First-principles data

## hexagonal WC (10-10)/D03 Fe3Si (100) interface
r2SCAN+rVV10 results
work of interfacial separation: 5.78 J/m^2
shortest nearest-neighbour distance across the interface: 2.03 Å
interfacial contact potential: 1.35 eV